Calculated properties

| compound | space group | case | method | remark | phonon thermal conductivity degradation (T = 300 K) [%] | thermal resistivity increment ΔW (300 K) [m K/kW] |
|---|---|---|---|---|---|---|
| zinc-blende GaAs | F-43m | interstitial B, charge -1, no free-carrier scattering, 1e20 defects/cm³ | PBEsol (partly with r2SCAN force constants) + T-matrix and Boltzmann transport | the same calculation in r2SCAN missed its lab check on dopants that give free carriers; the defect's scattering is probably a little low; from a small supercell, whose images affect the defect strongly | 63 | 48 |
| 4H-carborundum | - | Rh substituting for C (Rh_{C}), 4H, C(k) site, q = -1, off-center Rh, no phonon-carrier scattering, n_def = 1×10²⁰ cm⁻³, orientational average | r2SCAN + T-matrix and Boltzmann transport | this method missed its lab check on dopants that give free carriers; the defect's scattering is probably a little low | 67 | 4.7 |